formula; space group; functional; ⟨d⟩ from the N site to its 6 NNs [angstrom]
N1 Sc4 Zr1; C2/c, No. 15; r2SCAN; 2.240